First-principles data

Formula & Symmetry & System & Functional & Interatomic distance for the most elongated P–P neighbor pair under 27.5% tensile strain [Å] & Interatomic distance for the most elongated P–P neighbor pair under 30% tensile strain [Å] & Interatomic distance for the most elongated P–P neighbor pair under 32.5% tensile strain [Å] \\
\hline
P & #64 & A17 type, a < c < b, [001] tensile loading with all other stress components relaxed & r2SCAN+rVV10 & 2.345 & 2.362 & 2.378 \\